DFT results

Within rev-vdW-DF2, the MoSi2(10-11) surface reaction HCO* → CO* + H* (hexagonal crystal structure, Si-terminated slab) (remark: the saddle has no imaginary mode on a rigid slab; a much lower path may exist; the saddle is mainly another motion than the bond's breaking) is found to have a C-H bond length in the transition state (breaking bond) of 1.28 Å, a q_ads(TS), net Bader charge of -0.76 e and a ZPE correction to the forward barrier of -0.09 eV.

Within rev-vdW-DF2, the reaction Ir(acac)3* → Ir(CH3C(O)CC(CH3)O)(acac)2* + H* on Ir(111) precovered with 3.7 NH per nm² (1.61 nm² cell, acac: acetylacetonate) (remark: the layer rearranges into a higher form than its reference, and a lower one may exist; the search may have missed a lower arrangement of the layer) is found to have a C-H bond length in the transition state (breaking bond) of 1.49 Å, a magnitude of the imaginary frequency at the transition state in the rigid-slab approximation of 785 cm-1, a q_ads(TS), net Bader charge of -0.76 e and a ZPE correction to the forward barrier of -0.20 eV.